Simulation summary

nitrogen adatom on the Rh(111) surface precovered with 1.3 hfac per nm², 1.57 nm² cell, hfac: hexafluoroacetylacetonate by rev-vdW-DF2 -> d_min(N–Rh), adsorbate N to surface Rh 1.89 angstrom